DFT results

Crystal & Case & Theory & Remark & Result \\
\hline
gaseous Si(OMe)3(StBu) & name: (tert-butanethiolato)trimethoxysilane & r²SCAN-D4//ωB97X-D3(BJ) & not checked against measurements & vertical ionization energy 8.54 eV; adiabatic ionization energy 8.05 eV; adiabatic electron affinity (the anion is in loosely held pieces) 0.59 eV; anion vertical detachment energy (the anion is in loosely held pieces) 3.14 eV \\
ring-C6 adsorbed on Al-terminated Al3Ti(110) & ring-C6: a ring of bare carbon atoms & rev-vdW-DF2 & the surface itself rearranges & shortest bond from adsorbate C to surface Al 1.94 Å; shortest bond from adsorbate C to surface Ti 2.22 Å; longest C-C bond length within the adsorbate 1.43 Å \\
surface reaction SiCl₃N(CH₃)₂_ads → N(CH₃)₂_ads + SiCl₃_ads on CoSi₂(111), Si termination & - & RPBE//rev-vdW-DF2 & only an estimate, as no saddle converged; the reactant is unbound in this method, so this means little & activation barrier from the adsorbed reactant 1.68 eV \\
gas-phase dissociative ionization e⁻ + GaMe(NMe2) → Ga(NMe2)⁺ + CH3 + 2 e⁻ & - & ωB97M-V//ωB97X-D3(BJ) & not checked against measurements & thermochemical threshold energy at 0 K 8.43 eV \\